1. a-InGaO (In:Ga = 1:5), O atom (bonded to 3 Ga; 3.47 Å from the defect) at an O vacancy holding one H (charge +1; as H on metal; the missing O was bonded to 3 Ga; nearest metals Ga at 2.0 Å, Ga at 2.2 Å, Ga at 2.7 Å, Ga at 3.0 Å and Ga at 3.3 Å): HSE06 on r2SCAN geometries (remark: such values missed their lab check; a learned potential made the glass; includes a lasting rearrangement of the glass) quadrupole coupling C_Q of ¹⁷O 5.37 MHz
2. amorphous Si4O5N2 network, reaction Si-O + NH3 → Si-NH2 + H-O of one molecule with one Si-O bond, at one 1.61 Å bond picked as typical, with the attacked Si bonded to 3 O and 1 N, and the leaving O to 2 Si at an angle of 131° to the bond: r2SCAN+rVV10 (remark: a learned potential made the glass) zero-point correction to the energy of the molecule beside the bond before it reacts (relative to the free gas and the empty glass) 0.19 eV
3. reaction of TaCl5 with HI to form TaCl4I and HCl in the gas phase: PW6B95-D3(BJ)//ωB97X-D3(BJ) (remark: the same calculation in ωB97M-V missed its lab check on activation energies) activation enthalpy at 298 K (from separated reactants, singlet path) 20.7 kJ/mol
4. N2H4 adsorbed on the Ru(0001) surface with 1.3 preadsorbed EtCp ligands per nm², 1.59 nm² cell: rev-vdW-DF2 (remark: this method missed its lab check on clean surfaces; the clean surface's cell may differ in width) change in adsorption energy from the clean surface (positive if weaker) 0.27 eV
5. lanthanum–tantalum neutral-atom pair in isolation, lowest electronic state found, head-on collision, by centre-of-mass energy: scalar-relativistic r2SCAN (remark: not checked against measurements) distance of closest approach (at 1000 eV) 0.753 Å, distance of closest approach (at 3000 eV) 0.557 Å
6. initially clean W(110) after adsorption of 21.2 O atoms per nm², reaction 1/2 O2(g) → O(surface), 0.85 nm² cell: rev-vdW-DF2//r2SCAN+rVV10 (remark: r2SCAN+rVV10 missed its lab check; a rebuilt layer, which a real surface needn't reach; this coverage is unstable against its neighbours, or a lower structure was missed) mean reaction energy (from zero up to this coverage) -3.51 eV, mean reaction energy (from 14.2 per nm² up to this coverage) -2.41 eV
7. substitutional S on Ni sites at the (111) twin boundary of MnP-type NiSi, substituting for Ni 2.2 Å from the boundary plane, one solute atom per 1.14 nm²: r²SCAN (remark: not checked against measurements) segregation energy from a substitutional site in bulk NiSi (negative if bound) -0.49 eV
8. clean Si(001)-2×1, band of the Ge-Si stretch of SiH bonded to two Cl and Ge (mixed with the motion of the slab's own bonds; one mode per cell) at the reacting site after the step SiH2Cl2(g) → SiHCl2* + H* (at the two atoms of one dimer (bare Si and bare Ge)), 2.4 nm² cell: PBEsol (remark: not checked against measurements; the product may have lower forms; rough, from few k-points) infrared intensity (per cell, summed over both in-plane directions) 0.1 km/mol
9. gas-phase reaction Al(C2H5)2(MeCp) → Al(C2H5)(MeCp) + C2H5: a collision-limit estimate on r2SCAN-D4//PBE0-D3(BJ) with Lindemann falloff (remark: not checked against measurements) log10 of an upper bound on the rate constant in s⁻¹ (300 °C, in 100 Pa of N2) -4.1
10. non-crystalline InGaZnO4 carrying 6.9 OH per nm² of surface, intact adsorbed SiH2Cl2, coverage 0.86 per nm²: r2SCAN on r2SCAN+rVV10 geometries (remark: one small patch, and a learned potential made the glass; the surface is metastable, as it has a lower form; at best metastable, as a reacted form is lower) shift of the vacuum level by the adsorbate (relative to the adsorbate-free surface) 0.33 eV
11. ordered InAs0.25P0.75 [P-43m, cubic], Si substitutional on P, an ordered alloy: G0W0@r2SCAN + r2SCAN+rVV10 relaxation energies (remark: not converged with the cell's size; not checked against measurements) transition level above valence band (0/-1) 0.07 eV
12. bare monoclinic HfO2(-111), surface Hf atom (bonded to 6 O, and to Cl of the adsorbate; 1.4 Å below the adsorbate-free surface's top heavy atom; one of 3 alike) beside the adsorbed product of the step HfCl4 → HfCl3* + Cl*, coverage 0.76 per nm²: HSE06 ΔSCF on r2SCAN+rVV10 geometries (remark: its lab check passed, but had no case like this; the product may have lower forms; less sure for a transition metal in a compound) core-level Hf 4f7/2 binding-energy shift (relative to the substrate's own line) 0.11 eV